## SrCoCuZn (space group R3m)
HSE06 results
E_form: -0.08 eV/atom

## Bi₂SnZn (space group Fm-3m)
HSE06 results
remark: doubtful: it includes the strain energy of another functional's geometry
E_form: 0.20 eV/atom

## C₁₃H₆Se₁₂ (space group P-1)
rVV10 results
E_form: 0.38 eV/atom

## Zn₄PdPtScLa (space group Amm2)
r2SCAN results
E_form: -0.62 eV/atom

## USb₂O₆ (space group P-3m1)
r2SCAN results
E_form: -2.02 eV/atom

## NbLu₃O₇ (space group Cmcm)
PBEsol results
E_form: -3.33 eV/atom

## Pt₃MoSe₈ (space group C2/m)
r2SCAN+rVV10 results
E_form: -0.39 eV/atom

## CuCPS (space group R3m), R3m configuration, 55% heteroatomic pairs
PBEsol results
E_form: 0.55 eV/atom

## YGeNO₂ (space group Imma)
r2SCAN results
E_form: -2.04 eV/atom

## Cd2Pb2Se3Te (space group P3m1)
LDA results
remark: doubtful: it includes the strain energy of another functional's geometry
E_form: -0.32 eV/atom

## Al₅Cu₃NiCo (space group P4mm)
RPA@PBEsol results
remark: doubtful: it includes the strain energy of another functional's geometry
E_form: -0.35 eV/atom

## Hg₂Cd₅S₇ (space group R3m)
r2SCAN results
E_form: -0.62 eV/atom